{"formula": "a-InGaZnO4", "case": "O atom (bonded to 1 Ga and 3 Zn; 3.48 Å from the defect) at an O vacancy holding one H (charge +1; as H on metal; the missing O was bonded to 3 In and 1 Zn; nearest metals Zn at 2.1 Å, In at 2.1 Å, In at 2.6 Å, In at 2.8 Å and Ga at 3.0 Å)", "xc": "HSE06 on r2SCAN geometries", "remark": "such values missed their lab check; a learned potential made the glass; the structure isn't a minimum in HSE06", "¹⁷O quadrupole coupling C_Q (eQV_zz/h) [MHz]": 2.77}